Calculated properties

Ca₄TiSn₃Si₄O₂₀ (P1̄, #2) by DFT (r2SCAN) -> field gradient Vzz (Ti) -10.7 ×10²¹ V/m², field gradient's asymmetry (Ti) 0.20, quadrupole coupling size (Ti) 64.1 MHz, highest NQR line (Ti) 13.7 MHz
La₂HfO₅ (Cmcm, #63) by r2SCAN shifted to the HSE06 gap -> refractive index at long wavelengths 1.90, electronic permittivity 3.62, refractive index at 589 nm 1.93, birefringence at long wavelengths 0.040, birefringence at 589 nm 0.042, Abbe number 41
Y₃MgRh₂ (Ibam, #72) by DFT (r2SCAN) -> interband ε2 (3 eV) 11, interband ε2 (5 eV) 5.8
Ni4Rh3Zn (I4/mmm) by DFT (r2SCAN) -> colour CIELAB (L*) 88, colour CIELAB (a*) -1, colour CIELAB (b*) 3, colour CIELAB (C*) 3
CsAgIn₂I₈ (P3̄, #147) by r2SCAN+rVV10 -> mean Bader basin volume (Cs) 44.0 Å³, mean Bader basin volume (Ag) 20.7 Å³, mean Bader basin volume (In) 21.9 Å³, mean Bader basin volume (I) 49.1 Å³
Co₂PtSi₄ (R3̄m, #166) by DFT (r2SCAN) -> absorption of a small sphere in water (400 to 700 nm) 18 μm²/μm³, absorption of a small sphere in water (700 to 1350 nm) 6.6 μm²/μm³
RhPd₃Cu₂ (P4/mmm, #123) by DFT (r2SCAN) -> mean Bader charge (Rh) 0.09 e, mean Bader charge (Pd) -0.19 e, mean Bader charge (Cu) 0.24 e
K₂PmBiSe₄ (P2/m, #10) by r2SCAN+rVV10 -> electron effective mass 0.37 m_e
CeNpAsO (P2₁, #4) by r2SCAN+rVV10 -> volume 24.0 Å³/atom
La₂Ni₄AuAs₃ (P4̄m2, #115) by DFT (r2SCAN) -> interband ε2 (0.5 eV) 60, interband ε2 (0.75 eV) 26, interband ε2 (1 eV) 25, interband ε2 (1.25 eV) 26, interband ε2 (1.5 eV) 20, interband ε2 (2 eV) 15
Ba5Ga6H2 (P-3c1) by DFT (r2SCAN) -> distance to the next valence band 0.21 eV
Na₂U₂SiO₈F₂ (I4₁/amd, #141) by r2SCAN shifted to the HSE06 gap+SOC -> onset of direct absorption at 1 per μm 3.86 eV, calculated onset above band gap 0.04 eV, onset of direct absorption at 10 per μm 4.50 eV, direct absorption at 589 nm 0.00 per μm, efficiency of an ideal solar cell 0.5 μm thick by direct absorption 0.2 %